Simulation summary

Pt2PdNiSi4 in Pm, ε_[001] = -1%, uniaxial; DFT (PBE); N(E) within ~0.2 eV of EF 0.289 states/eV per atom; energy relative to the unstrained structure 0.610 meV per atom; uniaxial tensile stress (negative in compression) -1.544 GPa
AuO4I in I-42m; PBE+D3(BJ); mass density 6.690 g/cm³
Sc6InN7 in R-3m, pressurized to 4 GPa; DFT (PBEsol); mean atomic volume 11 Å3/atom
ferroelectric LiNbO3 in R3c, ε_[1-100] = -2%, uniaxial; DFT (PBEsol) (remark: doubtful); me* 1.22 m₀
Zr2NbSnTe8 in P2/m; MACE-MPA-0 (machine-learned potential) (remark: doubtful: it relaxed to a cell whose proportions differ from the given one's by over 8%); lowest zone-centre optic mode frequency (negative when imaginary) -32.06 cm-1
Ta5NbV2C8 in P2/m; PET-MAD-S 1.6 (machine-learned potential); incompressibility 248 GPa
TaWMo2Se8 in Pmm2, under +2.25% shear between [100] and [001]; PBE+D3(BJ) (remark: doubtful); N(E) within ~0.4 eV of EF 0.274 states/eV per atom
InGa3Al2N6 in P3m1; PET-OMAD-S (machine-learned potential) (remark: without LO-TO splitting); maximum zone-center phonon frequency (no LO-TO splitting) 771 cm-1
GaBi in F-43m, in the unit cell of GaSb; PBE+D3(BJ); isotropic aggregate VP 3.482 km/s; transverse elastic wave velocity in the polycrystal 1.694 km/s; elastic-constant Debye temperature TD 184.0 K
beta-Mg3As2 in P-3m1; WC; formation energy from the elements -0.6 eV/atom; vs observed: Mg3As2 (cubic, Ia-3): formation enthalpy -421 kJ/mol, or -0.873 eV/atom
NbSSe, 2D form, both in-plane lattice constants changed by +0.75%; r2SCAN meta-GGA (remark: doubtful); E_vac − EF 5.8 eV
TiSiO4 in P2; DFT (PBE) (remark: doubtful); mh* (harmonic average over directions) 2.314 m₀
Zr2TiC3 in I4/mmm; WC; N(E) within ~0.2 eV of EF 0.143 states/eV per atom
ordered CoGe1.75Si0.25 in C2; PET-OMat-S (machine-learned potential); incompressibility 130 GPa
ordered Si0.5Ge2.5N4 in Pm; HSE06@PBE; calculated bandgap energy 4.0 eV
NaHNb2O6 in R3; SevenNet-l3i5 (machine-learned potential); formation energy from the elements -2.0 eV/atom